Q: What does r²SCAN+rVV10//rev-vdW-DF2 give for Si2H6* → SiH3SiH2* + H* on Ir(211) precovered with 12.8 F/nm² (1.09 nm² cell) (remark: not checked against measurements; the layer rearranges into a higher form than its reference, and a lower one may exist; a pose with a barely broken bond is lower; an adsorbed state may be short-lived; it may split as it lands; an adsorbate has partly split)?
A: The reaction energy for separately adsorbed reactants and products is -1.75 eV.

Q: What does optB88-vdW//rev-vdW-DF2 give for H transfer from HCOOH* to hfac* to form Hhfac* and HCOO* on the Rh(100) surface (Hhfac: hexafluoroacetylacetone (enol), hfac: hexafluoroacetylacetonate) (remark: not checked against measurements)?
A: The reaction energy for separately adsorbed reactants and products is -0.69 eV.